| Compound | Symmetry | System | Method | Remark | Result |
|---|---|---|---|---|---|
| beta1-Cu3Al | Fm-3m | +1.5% uniaxial strain along [111], other dimensions held | GGA-PBEsol | - | min. optical phonon freq. at Γ (imag. as negative) 148.7 cm⁻¹ |
| CdI2-type HfSe<sub>2</sub> | - | +1.6% [1-100] uniaxial strain | PET-MAD-S 1.6+D3(BJ) (machine-learned potential) | - | atomic volume 25.3 A^3/atom |
| ZrTe | Pnma | on the lattice of TiTe | r²SCAN | - | DOS near E<sub>F</sub> (about ±0.2 eV) 0.445 states/eV per atom |
| cubic Na<sub>2</sub>OsZnC<sub>6</sub>N<sub>6</sub> | Fm-3m, cubic | - | r²SCAN | - | E<sub>f</sub> -0.09 eV/atom |
| monoclinic KNa<sub>2</sub>PO<sub>3</sub>S | Cm, monoclinic | -1.5% (001) biaxial strain | GGA-PBEsol | - | min. optical phonon freq. at Γ (imag. as negative) 89.00 cm⁻¹; direction-averaged optical dielectric constant 2.832; long-wavelength index of refraction (isotropic average) 1.683 |
| monoclinic AgMnO<sub>2</sub> | C2/m, monoclinic | (100) in-plane biaxial strain of +2%, no out-of-plane cell relaxation | HSE | not the ground state | magnetization M 1.00 μB per atom |
| tetragonal Ti<sub>2</sub>PtIrCu<sub>2</sub>Al<sub>2</sub> | P-4m2, tetragonal | - | SCAN | - | atomic volume 13.8 A^3/atom |
| tetragonal NbAs | I4<sub>1</sub>md, tetragonal | -2% (110) biaxial strain | CHGNet 0.3.0 (machine-learned potential) | - | min. optical phonon freq. at Γ (imag. as negative) 86.41 cm⁻¹ |
| LaIr2B2C | I4/mmm | - | r2SCAN+SOC | - | atomic volume 13.1 A^3/atom |
| tetragonal Li<sub>2</sub>InGaSe<sub>4</sub> | I-4, tetragonal | - | PET-OMat-S (machine-learned potential) | - | atomic volume 25.5 A^3/atom |
| rhombohedral Sn<sub>2</sub>AsI | R-3m, rhombohedral | constrained to the Pb<sub>2</sub>AsI lattice | GGA-PBEsol | - | min. optical phonon freq. at Γ (imag. as negative) 27.89 cm⁻¹ |
| cubic Ga<sub>5</sub>AgS<sub>8</sub> | F-43m, cubic | - | GGA-PBEsol | - | incompressibility 84 GPa |
| monoclinic Ba<sub>4</sub>As<sub>2</sub>ClBr | P2/m, monoclinic | - | GGA-PBEsol | doubtful | total (electronic + ionic) dielectric constant 16.9 |
| tetragonal MoNi<sub>4</sub> | I4/m, tetragonal | +3% (001) biaxial strain | GGA-PBEsol | - | min. optical phonon freq. at Γ (imag. as negative) 195.5 cm⁻¹ |
| trigonal Hf<sub>3</sub>C<sub>2</sub>N | P-3m1, trigonal | - | MACE-MPA-0 (machine-learned potential) | - | incompressibility 273 GPa |
| cubic Mg<sub>6</sub>ZrS<sub>8</sub> | Fm-3m, cubic | - | PBE0 | - | calculated bandgap energy 3.70 eV |